First-principles data

Calculations on SiH3SiH on Si-terminated MnP-type RhSi(011), axes b < a < c with rev-vdW-DF2 (remark: some starts fell apart, so it may be short-lived) yield a minimum bond length from adsorbed-species silicon to surface rhodium of 2.40 Å, a nearest-neighbour distance from adsorbate Si to surface Si of 2.69 Å, a minimum bond length from adsorbed-species hydrogen to surface rhodium of 1.70 Å, a largest Si-H bond length inside the adsorbate of 1.76 Å and a Si-Si bond length of the adsorbed species of 2.44 Å.

With rev-vdW-DF2, we obtain for SiH2Cl2 on clean Rh(111) (coverage 1.01 per nm², reacted: split into SiCl2 (on Rh) and 2 × H (on Rh), 2 Si-H bonds opened) a min. d(Si–Rh), adsorbate Si to surface Rh of 2.28 Å.

With rev-vdW-DF2, we obtain for atomic Si adsorbed on Al/Rh-terminated RhAl(110) a minimum bond length from adsorbed-species silicon to surface rhodium of 2.30 Å and a minimum bond length from adsorbed-species silicon to surface aluminum of 2.82 Å.